Formula	Symmetry	Functional	Electric field gradient V_zz at Ni [×10²¹ V/m²]	Asymmetry parameter of the electric field gradient at Ni	abs(C_Q) for Ni [MHz]	Position of the highest-frequency peak in the nickel NQR spectrum [MHz]
NiPt2Cu5	Pbam	r²SCAN	-3.72	0.34	14.6	7.43